First-principles data

At the r2SCAN+rVV10 level, AlBa2PSi (P21/m) shows a principal component of the electric field gradient at the aluminum site of 4.67 ×10²¹ V/m², an Al-site field-gradient asymmetry parameter of 0.24, a magnitude of the Al quadrupole coupling constant of 16.6 MHz, a highest ν_NQR(Al) of 4.91 MHz, a principal component of the electric field gradient at the silicon site of 1.00 ×10²¹ V/m² and a Si-site field-gradient asymmetry parameter of 0.54.

According to r2SCAN, chalcopyrite CuGaSe2 has a principal component of the electric field gradient at the copper site of 0.69 ×10²¹ V/m², a Cu-site field-gradient asymmetry parameter of 0.00, a magnitude of the Cu quadrupole coupling constant of 3.70 MHz, a highest ν_NQR(Cu) of 1.85 MHz, a principal component of the electric field gradient at the gallium site of -0.26 ×10²¹ V/m² and a Ga-site field-gradient asymmetry parameter of 0.00.

At the r2SCAN level, TbNi10Si2 (P4/nmm) shows a principal component of the electric field gradient at the silicon site of -3.03 ×10²¹ V/m² and a Si-site field-gradient asymmetry parameter of 0.52.

At the r2SCAN level, Au2In3Mg3Rh (P-62m) shows a principal component of the electric field gradient at the magnesium site of 0.50 ×10²¹ V/m², a Mg-site field-gradient asymmetry parameter of 0.07, a magnitude of the Mg quadrupole coupling constant of 2.41 MHz, a highest ν_NQR(Mg) of 0.723 MHz, a principal component of the electric field gradient at the rhodium site of 5.51 ×10²¹ V/m² and a Rh-site field-gradient asymmetry parameter of 0.00.

At the r2SCAN level, Cd2H2O6S (C2/c) shows a principal component of the electric field gradient at the cadmium site of -12.3 ×10²¹ V/m², a Cd-site field-gradient asymmetry parameter of 0.41, a principal component of the electric field gradient at the hydrogen site of 3.98 ×10²¹ V/m², a H-site field-gradient asymmetry parameter of 0.03, a magnitude of the H quadrupole coupling constant of 0.275 MHz and a highest ν_NQR(H) of 0.209 MHz.

According to r2SCAN, CoGa3La6 (P21/c) has a principal component of the electric field gradient at the cobalt site of 10.7 ×10²¹ V/m², a Co-site field-gradient asymmetry parameter of 0.31, a magnitude of the Co quadrupole coupling constant of 109 MHz and a highest ν_NQR(Co) of 23.2 MHz.

At the r2SCAN level, In3Y3Zn2 (Cmcm) shows a principal component of the electric field gradient at the zinc site of 2.69 ×10²¹ V/m², a Zn-site field-gradient asymmetry parameter of 0.11, a magnitude of the Zn quadrupole coupling constant of 7.93 MHz and a highest ν_NQR(Zn) of 2.37 MHz.

According to r2SCAN+U+rVV10, CoO2 (C2/m) has a principal component of the electric field gradient at the cobalt site of 12.4 ×10²¹ V/m², a Co-site field-gradient asymmetry parameter of 0.79, a magnitude of the Co quadrupole coupling constant of 126 MHz, a highest ν_NQR(Co) of 25.3 MHz, a principal component of the electric field gradient at the oxygen site of -2.58 ×10²¹ V/m² and an O-site field-gradient asymmetry parameter of 0.00.

At the r2SCAN level, LaPdSn5 (P4/mmm) shows a principal component of the electric field gradient at the lanthanum site of 3.34 ×10²¹ V/m², a La-site field-gradient asymmetry parameter of 0.00, a magnitude of the La quadrupole coupling constant of 16.6 MHz, a highest ν_NQR(La) of 3.57 MHz, a principal component of the electric field gradient at the palladium site of 0.19 ×10²¹ V/m² and a Pd-site field-gradient asymmetry parameter of 0.00.

According to r2SCAN, Li2O6UZr (R3) has a principal component of the electric field gradient at the uranium site of -0.193 ×10²¹ V/m², a U-site field-gradient asymmetry parameter of 0.00, a principal component of the electric field gradient at the zirconium site of -0.45 ×10²¹ V/m², a Zr-site field-gradient asymmetry parameter of 0.00, a magnitude of the Zr quadrupole coupling constant of 1.93 MHz and a highest ν_NQR(Zr) of 0.578 MHz.

According to r2SCAN, AlLiOY2 (P4/mmm) has a principal component of the electric field gradient at the lithium site of -0.16 ×10²¹ V/m², a Li-site field-gradient asymmetry parameter of 0.00, a magnitude of the Li quadrupole coupling constant of 0.158 MHz, a highest ν_NQR(Li) of 0.079 MHz, a principal component of the electric field gradient at the yttrium site of -2.27 ×10²¹ V/m² and an Y-site field-gradient asymmetry parameter of 0.03.

According to r2SCAN+rVV10, MnTa3Te8 (R3m) has a principal component of the electric field gradient at the manganese site of 0.45 ×10²¹ V/m², a Mn-site field-gradient asymmetry parameter of 0.66, a magnitude of the Mn quadrupole coupling constant of 3.57 MHz and a highest ν_NQR(Mn) of 0.999 MHz.

At the r2SCAN+U level, Cs2F12LiMo3 (R-3m) shows a principal component of the electric field gradient at the cesium site of 2.45 ×10²¹ V/m², a Cs-site field-gradient asymmetry parameter of 0.00, a magnitude of the Cs quadrupole coupling constant of 0.203 MHz, a highest ν_NQR(Cs) of 0.043 MHz, a principal component of the electric field gradient at the lithium site of 0.027 ×10²¹ V/m² and a Li-site field-gradient asymmetry parameter of 0.00.

At the r2SCAN+rVV10 level, Ba5P2OS (Cmc21) shows a principal component of the electric field gradient at the oxygen site of 1.99 ×10²¹ V/m², an O-site field-gradient asymmetry parameter of 0.41, a magnitude of the O quadrupole coupling constant of 1.23 MHz, a highest ν_NQR(O) of 0.358 MHz, a principal component of the electric field gradient at the sulfur site of -0.60 ×10²¹ V/m² and a S-site field-gradient asymmetry parameter of 0.42.

According to r2SCAN, BrCo2Gd2 (P-6m2) has a principal component of the electric field gradient at the gadolinium site of 1.71 ×10²¹ V/m², a Gd-site field-gradient asymmetry parameter of 0.00, a magnitude of the Gd quadrupole coupling constant of 52.6 MHz, a highest ν_NQR(Gd) of 26.3 MHz, a principal component of the electric field gradient at the bromine site of 5.45 ×10²¹ V/m² and a Br-site field-gradient asymmetry parameter of 0.00.

According to r2SCAN, LaPdPtIn2 (P4/nmm) has a principal component of the electric field gradient at the lanthanum site of 5.68 ×10²¹ V/m², a La-site field-gradient asymmetry parameter of 0.00, a magnitude of the La quadrupole coupling constant of 28.3 MHz, a highest ν_NQR(La) of 6.07 MHz, a principal component of the electric field gradient at the palladium site of 5.48 ×10²¹ V/m² and a Pd-site field-gradient asymmetry parameter of 0.00.

At the r2SCAN level, BIrMg (P6222) shows a principal component of the electric field gradient at the boron site of 1.19 ×10²¹ V/m², a B-site field-gradient asymmetry parameter of 0.49, a magnitude of the B quadrupole coupling constant of 1.17 MHz and a highest ν_NQR(B) of 0.605 MHz.

According to r2SCAN, Ca2F6Sr (I4/mmm) has a principal component of the electric field gradient at the strontium site of -3.35 ×10²¹ V/m², a Sr-site field-gradient asymmetry parameter of 0.00, a magnitude of the Sr quadrupole coupling constant of 24.7 MHz, a highest ν_NQR(Sr) of 4.12 MHz, a principal component of the electric field gradient at the calcium site of 0.47 ×10²¹ V/m² and a Ca-site field-gradient asymmetry parameter of 0.00.

According to r2SCAN, Cu3Si (Pm-3n) has a principal component of the electric field gradient at the copper site of -4.58 ×10²¹ V/m², a Cu-site field-gradient asymmetry parameter of 0.00, a magnitude of the Cu quadrupole coupling constant of 24.4 MHz, a highest ν_NQR(Cu) of 12.2 MHz and a principal component of the electric field gradient at the silicon site of 0.00 ×10²¹ V/m².

At the r2SCAN+rVV10 level, C18H22Cl4N10O3Re2 (C2/m) shows a principal component of the electric field gradient at the rhenium site of -17.7 ×10²¹ V/m², a Re-site field-gradient asymmetry parameter of 0.00, a magnitude of the Re quadrupole coupling constant of 829 MHz, a highest ν_NQR(Re) of 249 MHz, a principal component of the electric field gradient at the chlorine site of 15.3 ×10²¹ V/m² and a Cl-site field-gradient asymmetry parameter of 0.18.

At the r2SCAN+U level, AtMgNaNiO6 (P312) shows a principal component of the electric field gradient at the astatine site of 7.45 ×10²¹ V/m², an At-site field-gradient asymmetry parameter of 0.00, a principal component of the electric field gradient at the oxygen site of 13.5 ×10²¹ V/m², an O-site field-gradient asymmetry parameter of 0.36, a magnitude of the O quadrupole coupling constant of 8.37 MHz and a highest ν_NQR(O) of 2.45 MHz.

At the r2SCAN+rVV10 level, AgMgSn2Te4 (P2/m) shows a principal component of the electric field gradient at the silver site of 0.64 ×10²¹ V/m², an Ag-site field-gradient asymmetry parameter of 0.43, a principal component of the electric field gradient at the magnesium site of 0.08 ×10²¹ V/m², a Mg-site field-gradient asymmetry parameter of 0.70, a magnitude of the Mg quadrupole coupling constant of 0.394 MHz and a highest ν_NQR(Mg) of 0.110 MHz.

According to r2SCAN, Ba2Ca3InAl5 (P-6m2) has a principal component of the electric field gradient at the indium site of 9.57 ×10²¹ V/m², an In-site field-gradient asymmetry parameter of 0.00, a magnitude of the In quadrupole coupling constant of 179 MHz and a highest ν_NQR(In) of 29.8 MHz.

At the r2SCAN level, TiVMo14 (Cmmm) shows a principal component of the electric field gradient at the titanium site of -0.40 ×10²¹ V/m², a Ti-site field-gradient asymmetry parameter of 0.71, a magnitude of the Ti quadrupole coupling constant of 2.41 MHz, a highest ν_NQR(Ti) of 0.489 MHz, a principal component of the electric field gradient at the vanadium site of 0.43 ×10²¹ V/m² and a V-site field-gradient asymmetry parameter of 0.87.

At the r2SCAN level, Ru2Si (Pnma) shows a principal component of the electric field gradient at the silicon site of 2.77 ×10²¹ V/m² and a Si-site field-gradient asymmetry parameter of 0.17.

At the r2SCAN+rVV10 level, Li2TlScI6 (R3) shows a principal component of the electric field gradient at the thallium site of 3.06 ×10²¹ V/m², a Tl-site field-gradient asymmetry parameter of 0.00, a principal component of the electric field gradient at the scandium site of 0.064 ×10²¹ V/m², a Sc-site field-gradient asymmetry parameter of 0.00, a magnitude of the Sc quadrupole coupling constant of 0.341 MHz and a highest ν_NQR(Sc) of 0.073 MHz.

According to r2SCAN, Be2CePt3 (P6/mmm) has a principal component of the electric field gradient at the beryllium site of -0.26 ×10²¹ V/m², a Be-site field-gradient asymmetry parameter of 0.00, a magnitude of the Be quadrupole coupling constant of 0.337 MHz and a highest ν_NQR(Be) of 0.168 MHz.

According to r2SCAN, Na3Np3S8Zr (R-3m) has a principal component of the electric field gradient at the sodium site of -0.181 ×10²¹ V/m², a Na-site field-gradient asymmetry parameter of 0.49, a magnitude of the Na quadrupole coupling constant of 0.455 MHz, a highest ν_NQR(Na) of 0.236 MHz, a principal component of the electric field gradient at the zirconium site of 0.59 ×10²¹ V/m² and a Zr-site field-gradient asymmetry parameter of 0.00.

According to r2SCAN, Ca3Au2Zn2P4 (P-3m1) has a principal component of the electric field gradient at the zinc site of -0.96 ×10²¹ V/m², a Zn-site field-gradient asymmetry parameter of 0.00, a magnitude of the Zn quadrupole coupling constant of 2.82 MHz and a highest ν_NQR(Zn) of 0.847 MHz.

According to r2SCAN, InS8Zr5 (Cm) has a principal component of the electric field gradient at the indium site of -2.24 ×10²¹ V/m², an In-site field-gradient asymmetry parameter of 0.98, a magnitude of the In quadrupole coupling constant of 41.8 MHz and a highest ν_NQR(In) of 6.39 MHz.

At the r2SCAN+U+rVV10 level, AgBr4MnTl (P21/m) shows a principal component of the electric field gradient at the thallium site of -5.62 ×10²¹ V/m², a Tl-site field-gradient asymmetry parameter of 0.65, a principal component of the electric field gradient at the silver site of -5.20 ×10²¹ V/m², an Ag-site field-gradient asymmetry parameter of 0.93, a principal component of the electric field gradient at the manganese site of 2.60 ×10²¹ V/m² and a Mn-site field-gradient asymmetry parameter of 0.81.

At the r2SCAN level, Pt6Rh5Ru (Immm) shows a principal component of the electric field gradient at the ruthenium site of 0.92 ×10²¹ V/m², a Ru-site field-gradient asymmetry parameter of 0.81, a magnitude of the Ru quadrupole coupling constant of 10.2 MHz and a highest ν_NQR(Ru) of 2.79 MHz.